{"compound": "MgLu3O", "space_group": "Pm-3m", "method": "hybrid DFT (HSE06)", "ν (Hill average)": 0.212, "polycrystalline longitudinal elastic wave velocity vl [km s⁻¹]": 4.065, "aggregate shear-wave velocity VS [km s⁻¹]": 2.456, "Debye temperature derived from elastic moduli [K]": 292.7}
{"compound": "chalcopyrite AgTlSe₂", "system": "(100) in-plane biaxial strain of -0.75%", "method": "DFT (PBEsol)", "lowest optical-branch frequency at the BZ center (negative for an imaginary mode) [cm⁻¹]": 25.76}